At the HSE06+D3(BJ) level, Pt4S5Te3 [Pm] shows a computed electronic band gap of 0.0 eV. According to rev-vdW-DF2, a two-dimensional crystal of TaSnS4 [No. 11] (2 layers) has a computed electronic band gap of 0.0 eV. At the HSE06 level, TiTa2Ru4Al [R-3m] shows a computed electronic band gap of 0.0 eV. According to PBEsol, a (11-20) slab of ordered ScSe0.5S0.5 [No. 194] (5.5 Å film) has a computed electronic band gap of 0.0 eV. According to HSE06+D3(BJ), a sheet of SnZnSe2 [P63mc] (3 layers) has a computed electronic band gap of 0.4 eV. At the HSE03 level, a (100) slab of LaSc2Ga4 [No. 71] (8.1 Å film) shows a computed electronic band gap of 0.0 eV. At the HSE06 level, a (11-20) slab of Cd4HgS4Se [No. 160] (8.3 Å film) shows a computed electronic band gap of 2.3 eV. At the HSE06 level, a (010) slab of ordered InAs0.25Sb0.75 [No. 12] (6.2 Å film) shows a computed electronic band gap of 0.0 eV. At the r2SCAN level, a (001) slab of AuSn2 [No. 15] (4.3 Å film) shows a computed electronic band gap of 0.0 eV. In experiments on bulk AuSn2 (Pbca), the band gap is 0 eV (a metal, no gap). According to B3LYP, ordered GaSb0.5P0.5 [No. 26] has a computed electronic band gap of 1.2 eV. At the HSE06 level, the (110) surface of MnCu2Al Heusler alloy [Fm-3m] (8.3 Å film) shows a computed electronic band gap of 0.0 eV. Measurements on bulk MnCu2Al (Heusler, Fm-3m) find a band gap of 0 eV (metallic, no gap). At the r2SCAN+SOC level, RhGa3 [No. 136] shows a computed electronic band gap of 0.0 eV. At the BLYP level, NiGaSnSiO6 [No. 146] shows a computed electronic band gap of 0.0 eV. According to PBEsol, a (100) slab of SrPt2GaAl [No. 119] (8.4 Å film) has a computed electronic band gap of 0.0 eV. According to r2SCAN+rVV10, the (010) surface of FeTi2Si2 [C2/m] (5.6 Å film) has a computed electronic band gap of 0.0 eV. At the HSE06 level, the (001) surface of Ti2Ga [Cmcm] (9.1 Å film) shows a computed electronic band gap of 0.0 eV.